First-principles data

PBE0-D3(BJ)//ωB97X-D3(BJ) gives gaseous TaFCl2 (name: dichlorofluorotantalum) (remark: not checked against measurements) a VDE (anion) of 1.32 eV.
LAK on r²SCAN geometries gives an O atom (neighbours Zn at 1.98 Å (which has 3 O), Zn at 1.98 Å (4 O), Zn at 2.00 Å (4 O), In at 2.13 Å (6 O); 3.24 Å from the defect) at interstitial H (charge -1; as H on metal; nearest metals Zn at 1.6 Å, Zn at 1.7 Å, Zn at 2.6 Å, Zn at 2.6 Å and Zn at 2.8 Å) in a-In-Zn-O (cation ratio In:Zn = 1:3) (remark: such values missed their lab check; a learned potential made the glass; usually not the lowest form at this charge; includes a lasting rearrangement of the glass) an electric quadrupole coupling constant C_Q of the O-17 nucleus of -1.35 MHz and a quadrupolar asymmetry parameter ηQ of 0.79.